DFT results

Hf3TiRh4As4 (Pm) (on the lattice of Hf3TiRh4Si4) was studied in DFT-r2SCAN, where its mean distance to the nearest neighbour equals 2.509 Å and its mean distance from the As site to its 9 nearest neighbours equals 2.616 Å.
Within DFT-r2SCAN, orthorhombic Sn2Cd2SeTe3 (Cmmm, orthorhombic) (in the Sn2Ge2SeTe3 lattice) is found to have a mean distance to the nearest neighbour of 3.016 Å and a mean distance from the Cd site to its 6 nearest neighbours of 3.046 Å.
Within DFT-PBEsol, tetragonal NiPd2Fe (P4/mmm, tetragonal) (ε_biax = +2% in the (001) plane, all other strains zero) is found to have a mean distance to the nearest neighbour of 2.645 Å, a shortest distance from Fe to its first shell of neighbours of 2.645 Å and a longest distance from Fe to its first shell of neighbours of 2.722 Å.
Within DFT-r2SCAN, a 2D sheet of GeInGaTe4 is found to have a mean distance to the nearest neighbour of 2.851 Å, a height between the outermost atoms of 10.23 Å, a lattice constant a of 4.158 Å and a mean distance from the In site to its 6 nearest neighbours of 2.999 Å.
Within DFT-PBEsol, cubic NiCr2S4 (Fd-3m, cubic) (in the NiRh2S4 lattice) (remark: doubtful) is found to have a mean distance to the nearest neighbour of 2.212 Å and a mean distance from the Cr site to its 6 nearest neighbours of 2.348 Å.
Au4Ga4Se7Te (P3m1) (on the lattice of In4Ga4Se7Te) was studied in r²SCAN+D3(BJ), where its mean distance to the nearest neighbour equals 2.474 Å and its mean distance from the Au site to its 4 nearest neighbours equals 2.449 Å.
Within DFT-r2SCAN, Ti8NiHg3 (P4/mmm) (on the lattice of Ti8NiZn3) is found to have a mean distance to the nearest neighbour of 2.706 Å and a mean distance from the Hg site to its 12 nearest neighbours of 2.885 Å.
cubic Cs2NbI6 (Fm-3m, cubic) (ε_biax = +2.4% in the (110) plane, all other strains zero) was studied in DFT-r2SCAN, where its mean distance to the nearest neighbour equals 3.106 Å, its shortest distance from Cs to its first shell of neighbours equals 4.125 Å and its longest distance from Cs to its first shell of neighbours equals 4.222 Å.
tetragonal V2CoIrSi2 (P-4m2, tetragonal) (+2% strain along [110], no Poisson relaxation) was studied in DFT-HSE06, where its mean distance to the nearest neighbour equals 2.392 Å, its shortest distance from Co to its first shell of neighbours equals 2.354 Å and its longest distance from Co to its first shell of neighbours equals 2.374 Å.
Within DFT-r2SCAN, tetragonal Pt5CuP (P4/mmm, tetragonal) (in the Pt5AgP lattice) is found to have a mean distance to the nearest neighbour of 2.550 Å and a mean distance from the Cu site to its 12 nearest neighbours of 2.815 Å.
Within DFT-r2SCAN, ZrTe (P-6m2) (+2.4% uniaxial strain along [11-20], other dimensions held) is found to have a mean distance to the nearest neighbour of 2.940 Å, a shortest distance from Zr to its first shell of neighbours of 2.940 Å and a longest distance from Zr to its first shell of neighbours of 2.952 Å.
Sc2AlInS6 (Cm) (on the lattice of Sc2AlInSe6) was studied in rev-vdW-DF2, where its mean distance to the nearest neighbour equals 2.500 Å and its mean distance from the S site to its first shell of neighbours equals 2.648 Å.
Within r²SCAN+D3(BJ), rhombohedral NbP6O12 (R-3, rhombohedral) (ε_biax = +2.4% in the (0001) plane, all other strains zero) is found to have a mean distance to the nearest neighbour of 1.632 Å, a shortest distance from P to its first shell of neighbours of 1.593 Å and a longest distance from P to its first shell of neighbours of 1.653 Å.
trigonal thallous telluride (Tl2Te) (P-3m1, trigonal) (ε_biax = +4.5% in the (0001) plane, all other strains zero) was studied in DFT-HSE06, where its mean distance to the nearest neighbour equals 3.315 Å, its shortest distance from Tl to its first shell of neighbours equals 3.315 Å and its longest distance from Tl to its first shell of neighbours equals 3.792 Å.
Within DFT-PBEsol, cubic Sn2MnReO6 (Fm-3m, cubic) (in the Pb2MnReO6 lattice) (remark: doubtful) is found to have a mean distance to the nearest neighbour of 2.122 Å and a mean distance from the Sn site to its 12 nearest neighbours of 2.783 Å.
Within DFT-r2SCAN, monoclinic Ti8MnWCo2 (C2/m, monoclinic) (under +4.5% shear between [100] and [010]) is found to have a mean distance to the nearest neighbour of 2.570 Å, a shortest distance from Mn to its first shell of neighbours of 2.541 Å and a longest distance from Mn to its first shell of neighbours of 2.586 Å.